Simulation summary

Calculations on S at the (10-11)[1-210] symmetric tilt grain boundary of hcp Ru (lowest-energy site, one solute atom per 0.66 nm²) with DFT (r2SCAN) yield a shortest S-Ru distance from the solute of 2.41 Å, a Bader charge of solute S of -0.61 e and a Voronoi polyhedral volume of the S solute atom of 12.9 Å3.
Calculations on S substituting for Al at the Σ5 (310)[001] symmetric tilt grain boundary in RuAl with the CsCl structure (lowest-energy site, one solute atom per 0.84 nm²) with DFT (r2SCAN) yield a shortest S-Ru distance from the solute of 2.30 Å, a shortest S-Al distance from the solute of 2.57 Å, a Bader charge of solute S of -0.88 e and a Voronoi polyhedral volume of the S solute atom of 13.9 Å3.